DFT results

amorphous SiO2 with 4.1 OH per nm², C atom (in a molecule with no bond to the surface; bonded to 2 H, N and C; one of 4 alike) of intact adsorbed SiH2(NEt2)2, coverage 0.69 per nm²; r²SCAN ΔSCF on r²SCAN+rVV10 geometries (remark: its lab check passed, but had no case like this; one small patch, and a learned potential made the glass; the surface is metastable, as it has a lower form); core-level C 1s binding energy (from the vacuum level of the adsorbate-free surface, calibrated to one measured line) 291.02 eV
zinc-blende InP, In-site Ta (Ta_{In}), neutral defect with 2 unpaired electrons, concentration 1 × 10²⁰ cm⁻³; HSE06 (partly with r²SCAN force constants) + T-matrix and Boltzmann transport (remark: the same calculation in r2SCAN missed its lab check; leaves out scattering by the defect's spin or reorientation; from a small supercell, whose images affect the defect strongly); lattice thermal conductivity at 300 K (free paths limited by boundaries to 20 nm) 4.66 W/(m K); lattice thermal conductivity at 300 K (free paths limited by boundaries to 100 nm) 12.1 W/(m K); lattice thermal conductivity at 300 K (free paths limited by boundaries to 1000 nm) 27.9 W/(m K)
amorphous InGaZnO4 (cooled at 3 K/ps), O atom (bonded to 1 In, 2 Ga and 1 Zn; 3.39 Å from the defect) at interstitial H (charge -1; as H on metal; nearest metals Ga at 1.7 Å, Zn at 1.9 Å, Ga at 2.4 Å, Ga at 2.6 Å and Ga at 3.2 Å); LAK on r²SCAN geometries (remark: such values missed their lab check; a learned potential made the glass; usually not the lowest form at this charge); quadrupole coupling C_Q of ¹⁷O -2.04 MHz
HfZrO4 (Pc), Zn on Hf's site, an ordered alloy, in its lowest form at each charge; DFT-HSE06 (remark: not checked against measurements); change in formation energy at a hydrostatic volume change of -1.5% (charge -2, Fermi level at the valence band top) 64 meV; change in formation energy at a hydrostatic volume change of +1.5% (charge -2, Fermi level at the valence band top) -64 meV; change in formation energy at -2% biaxial strain in the (001) plane (charge -2, Fermi level at the valence band top) 12 meV; change in formation energy at +2% biaxial strain in the (001) plane (charge -2, Fermi level at the valence band top) -86 meV; change in formation energy at -1% strain under uniaxial stress along [100] (charge -2, Fermi level at the valence band top) -30 meV; change in formation energy at +1% strain under uniaxial stress along [100] (charge -2, Fermi level at the valence band top) 21 meV
second transition state in the aqueous oxidation of the Si-Sb bond of SiH2(OH)-SbH2 (a cluster model of antimony-doped silicon) by peracetic acid, 3 further explicit waters, etchant at 1 mol/L, multistep oxidation; at this point: H transfer; B3LYP-D4/C-PCM; Si-Sb distance (bond to the leaving group) 2.649 Å; magnitude of the imaginary frequency 584 cm-1
gas-phase reaction NbF4(SH) → NbF4 + SH; ωB97M-V//PBE0-D3(BJ) (remark: not checked against measurements); bond dissociation enthalpy at 298 K 262.7 kJ/mol; Gibbs energy of reaction at 298 K and 1 bar 217 kJ/mol; Gibbs energy of reaction at 500 K and 1 bar 185 kJ/mol; Gibbs energy of reaction at 700 K and 1 bar 154 kJ/mol
conversion of surface-bound cyclo[C(CHCH)CHCHCHCHCH] to cyclo[C(CHCH)CCHCHCHCH] by O adatoms, with OH* as co-product, on Mo(321); harmonic transition-state theory on rev-vdW-DF2 (remark: this method missed its lab check on barriers; the barrier may be too low, as DFT didn't follow the whole path; a lower minimum lies just before the saddle); log10 of the forward rate constant in s⁻¹ (200 °C, per site at unit coverages) -0.8; log10 of the forward rate constant in s⁻¹ (300 °C, per site at unit coverages) 1.6; log10 of the forward rate constant in s⁻¹ (400 °C, per site at unit coverages) 3.3
the aqueous cleavage of the Si-N bond of Si(NH2)3-N(SiH3)2 (a cluster model of silicon nitride) by HF2⁻, 3 further explicit waters, etchant at 1 mol/L, associative path; ωB97M-V/SMD//B3LYP-D4 (remark: this method missed its lab check; probably overstates the barrier, as another protonated group would leave first; ωB97M-V's Si-N barriers are far below those from measured etch rates); gas-phase electronic part of the Gibbs energy barrier at 25 °C 61.0 kJ/mol; continuum solvation part of the Gibbs energy barrier at 25 °C 37.8 kJ/mol; zero-point part of the Gibbs energy barrier at 25 °C -10.3 kJ/mol; thermal enthalpy part of the Gibbs energy barrier at 25 °C 0.7 kJ/mol; entropic (-TΔS) part of the Gibbs energy barrier at 25 °C -2.7 kJ/mol